Computed values

crystal & functional & remark & log10 of the forward rate constant in s⁻¹ (200 °C) & log10 of the forward rate constant in s⁻¹ (300 °C) & log10 of the forward rate constant in s⁻¹ (400 °C) & log10 of the backward rate constant in s⁻¹ (300 °C, per site at unit coverages) \\
\hline
dissociation step *MoO(C$_6$H$_6$) → *MoO + *C$_6$H$_6$ on the (110) facet of Mo & harmonic transition-state theory on RPBE//rev-vdW-DF2 & the saddle has no imaginary mode on a rigid slab & 6.6 & 7.7 & 8.4 & 8.8 \\